DFT results

According to r2SCAN, hexagonal Pb$_{2}$Be$_{4}$O$_{7}$ in P6$_{3}$mc has a volume of 9.7 Å³/atom. At the HSEsol level, monoclinic CuNOF$_{4}$ in Cc shows a volume of 12.8 Å³/atom. At the r²SCAN+rVV10 level, sulvanite-type Cu3TaSe4 in P-43m shows a volume of 22.1 Å³/atom. According to r2SCAN, rhombohedral HoTaC$_{2}$ in R$\bar{3}$m has a volume of 13.0 Å³/atom. According to r²SCAN+rVV10, rhombohedral KLaCd$_{2}$Te$_{2}$S$_{2}$ in R$\bar{3}$m has a volume of 32.0 Å³/atom. According to r2SCAN, orthorhombic Ti$_{2}$NbCd$_{3}$ in Amm2 has a volume of 19.2 Å³/atom. According to r²SCAN+rVV10, triclinic MgAl$_{3}$NOF$_{12}$ in P1 has a volume of 11.1 Å³/atom. According to r2SCAN, triclinic CuNi$_{8}$F$_{24}$ in P1 has a volume of 11.1 Å³/atom.